{"formula": "gas-phase dissociative ionization e⁻ + GaMe2(OiPr) → GaMe(OiPr) + CH3⁺ + 2 e⁻", "xc": "PBE0-D3(BJ)//ωB97X-D3(BJ)", "remark": "not checked against measurements", "thermodynamic threshold energy at 0 K [eV]": 13.07}
{"formula": "the gas-phase dissociative ionization e⁻ + SnClI → SnCl + I⁺ + 2 e⁻", "xc": "PBE0-D3(BJ)//ωB97X-D3(BJ)", "remark": "not checked against measurements", "thermodynamic threshold energy at 0 K [eV]": 13.12}
{"formula": "the gas-phase dissociative ionization e⁻ + GaMe2F → GaMeF + CH3⁺ + 2 e⁻", "xc": "B2GP-PLYP-D3(BJ)//ωB97X-D3(BJ)", "remark": "not checked against measurements", "thermodynamic threshold energy at 0 K [eV]": 12.94}
{"formula": "gas-phase dissociative electron attachment e⁻ + Sn(iPr)(NMe2) → Sn(NMe2)⁻ + iPr", "xc": "ωB97M-V//ωB97X-D3(BJ)", "remark": "not checked against measurements", "thermodynamic threshold energy at 0 K [eV]": 1.44}
{"formula": "gas-phase dissociative electron attachment e⁻ + SiH(NsBu2) → Si(NsBu2) + H⁻", "xc": "PBE0-D3(BJ)//ωB97X-D3(BJ)", "remark": "not checked against measurements", "thermodynamic threshold energy at 0 K [eV]": 2.49}
{"formula": "the gas-phase dissociative ionization e⁻ + Et2O → CH3CH2OCH2CH2⁺ (rearranged) + H + 2 e⁻", "case": "parent molecule: diethyl ether", "xc": "ωB97M-V//ωB97X-D3(BJ)", "thermodynamic threshold energy at 0 K [eV]": 10.05}
{"formula": "gas-phase dissociative electron attachment e⁻ + AlMe(O2CH) → Al(O2CH) + CH3⁻", "xc": "CCSD(T)//ωB97X-D3(BJ)", "remark": "not checked against measurements", "thermodynamic threshold energy at 0 K [eV]": 1.77}
{"formula": "gas-phase dissociative ionization e⁻ + SnMe3(OCH2CF3) → SnMe2(OCH2CF3)⁺ + CH3 + 2 e⁻", "xc": "r2SCAN-D4//ωB97X-D3(BJ)", "remark": "not checked against measurements", "thermodynamic threshold energy at 0 K [eV]": 9.24}